First-principles data

GGA-PBEsol gives Al1 As3 In5 P2 Sb1 (Cm, monoclinic) a mixing enthalpy with respect to Cm In6P2As3Sb and Cm Al6P2As3Sb of 11.91 meV/atom.